[HSE12] MnW3Co8 (space group P-4m2): average DOS within approximately ±0.4 eV of the Fermi level = 0.281 states/eV per atom, spin polarization near the Fermi level = -25.47 %, max. atomic spin moment ms = 4.083 Bohr magnetons
[MS0] Cd2 Mg4 S5 Se1 (space group P3m1), shear strain of +1.5% between the [11-20] and [0001] directions: hole eff. mass (directional harmonic avg.) = 0.498 mₑ
[HLE16] InScN2 (space group P-3m1): calculated VBM–CBM gap = 1.56 eV
[PBEsol+SOC] Ce1 Cu2 Pb2 (space group I4/mmm): average DOS within approximately ±0.2 eV of the Fermi level = 2.073 states/eV per atom, max. atomic spin moment ms = 0.788 Bohr magnetons, largest single-atom μ_orb (magnitude) = 0.955 Bohr magnetons
[DFT (LDA)] Ge1 W7 (space group I4/mmm) (remark: doubtful: it includes the strain energy of another functional's geometry): E_f = 0.14 eV atom⁻¹
[DFT (LDA)] La1 O6 Pt1 Sb1 (space group P312) (remark: doubtful): electron effective mass m* = 3.09 mₑ
[DFT (LDA)] Ba1 Bi1 K1 (space group F-43m): calculated VBM–CBM gap = 0.72 eV
[DFT-PBEsol] Li2PbF6 (space group R3): unit cell dimension a = 5.310 Å, lattice constant c = 13.89 Å, volumetric mass density = 4.923 g cm⁻³, mean distance to the closest neighbouring atom = 2.027 Å